DFT results

- cadmium chromium protactinium oxide Cd<sub>4</sub>CrPaO<sub>8</sub> (No. 160): r2SCAN+U antiferromagnetic ordering temperature 3.6 K, mean-field critical temperature 4.5 K, Curie–Weiss temperature 0.78 K, spin wave (SW) bandwidth W<sub>SW</sub> 1.0 meV, maximum magnon velocity 0.29 km s⁻¹